Calculated properties

Crystal, Case, Method, Remark, Result
amorphous HfO2 surface with an OH density of 6.7 nm⁻², "reaction OctPO3H2 → C8H18O3P* + H* (by O-H scission; OctPO3H2 = octylphosphonic acid), 2.39 nm² cell", r2SCAN+rVV10, one patch of a glass that a learned potential made, q_Bader of the reacting Hf atom at the transition state 2.77 e; q_Bader of the reacting H atom at the transition state 0.64 e
clean ruthenium (0001) surface, "reaction HfCl4 → HfCl3* + Cl* at a full inhibitor layer of p-toluidine (bound by toluidine → C7H8N* + ½ H2; 1.9 per nm²), less one molecule per cell,, 1.57 nm² cell", r2SCAN+rVV10, -, q_Bader of the reacting Hf atom at the transition state 2.22 e; q_Bader of the reacting Cl atom at the transition state -0.58 e
clean CoSi2(111) terminated by a Si-Co-Si trilayer, "reaction HfCl4 → HfCl3* + Cl* at a full inhibitor layer of aniline (bound by aniline → C6H6N* + H*; 3.6 per nm²), 1.10 nm² cell", r2SCAN+rVV10, -, q_Bader of the reacting Hf atom at the transition state 2.27 e; q_Bader of the reacting Cl atom at the transition state -0.63 e
clean tungsten (110) surface, "reaction HfCl4 → HfCl3* + Cl* at a full inhibitor layer of 1-octanethiol (bound by OctSH → C8H17S* + ½ H2; 6.1 per nm²), 1.48 nm² cell", r2SCAN+rVV10, an unconfirmed saddle, q_Bader of the reacting Hf atom at the transition state 1.95 e; q_Bader of the reacting Cl atom at the transition state -0.63 e
clean cobalt (0001) surface, "reaction Hf(OiPr)4 → Hf(OiPr)3* + OiPr* (Hf(OiPr)4 = tetraisopropoxohafnium), 1.47 nm² cell", r2SCAN+rVV10, -, q_Bader of the reacting Hf atom at the transition state 2.33 e; q_Bader of the reacting O atom at the transition state -1.17 e